DFT results

## beta-Si3N4 (space group P63/m, No. 176), point defect C_N, charge 0, spin 1/2, on the N site with 3 Si at a mean 1.73 Å, about C3h symmetry, nucleus: N with 3 Si at 1.73 Å, 2.85 Å from the atom with the most spin, mean of 3 alike
r2SCAN on HSE06 geometries results
quadrupole coupling eQVzz/h of ¹⁴N: -2.25 MHz
net spin on the atom (in its Voronoi cell): -0.001 electrons

## wurtzite AlN (space group P63mc), vacancy of Al next to a vacancy of N, charge +1, spin 1/2, about C1 symmetry, nucleus: N with 3 Al at 1.79 to 1.82 Å, 3.4 Å from the atom with the most spin
HSE06 results
remark: the sign means little, as η is near 1
quadrupole coupling eQVzz/h of ¹⁴N: -0.28 MHz
field-gradient asymmetry η: 0.96

## sinoite (Si2N2O), V_O–V_Si, charge -1, spin 1/2, about C1 symmetry, nucleus: N with 2 Si at 1.63 Å, 3.05 Å from the atom with the most spin
r2SCAN on HSE06 geometries results
remark: the sign means little, as η is near 1
quadrupole coupling eQVzz/h of ¹⁴N: 0.78 MHz

## wurtzite GaN (space group P63mc), O on N's site next to a vacancy of Ga, charge +1, spin 3/2, about Cs symmetry, nucleus: N with 4 Ga at 1.94 to 1.96 Å, 2.98 Å from the atom with the most spin, mean of 2 alike
r2SCAN on HSE06 geometries results
remark: a state with opposed spins is lower; the ground state is unsure
quadrupole coupling eQVzz/h of ¹⁴N: 0.17 MHz
net spin on the atom (in its Voronoi cell): 0.051 electrons